Computed values

Within r2SCAN meta-GGA, Ni5Zn2Si (112) (I4/mmm) (no spin) is found to have a workfunction of 4.62 eV.

Within r²SCAN+rVV10, In4PbBi3 (114) (I4/mcm) is found to have a workfunction of 4.17 eV.

Within r2SCAN meta-GGA, HfCrSi (012) (Pnma) is found to have a workfunction of 4.05 eV.

Within r2SCAN meta-GGA, Zr2Ge (211) (I4/mcm) is found to have a workfunction of 4.03 eV.

Heusler Fe2MnSi (331) was studied in r2SCAN meta-GGA, where its workfunction equals 4.23 eV.

The (010) surface of Sc7Co2Te2 (Imm2) was studied in r2SCAN meta-GGA, where its workfunction equals 3.82 eV.

Within r2SCAN meta-GGA, D019 Fe3Sn (10-10) (P63/mmc) is found to have a workfunction of 4.52 eV.

Ta2Te (001) (P4/nmm) was studied in DFT-LDA, where its workfunction equals 3.95 eV.

Pt5HgP (001) (P4/mmm) was studied in r2SCAN meta-GGA, where its workfunction equals 5.44 eV.

Pd2ZrSn (110) (Fm-3m) was studied in r2SCAN meta-GGA, where its workfunction equals 4.12 eV.

Within r2SCAN meta-GGA, LaRh3Ga2 (11-20) (P6/mmm) is found to have a workfunction of 3.87 eV.

PrRhSi2 (111) (Cmcm) was studied in r2SCAN meta-GGA, where its workfunction equals 4.14 eV.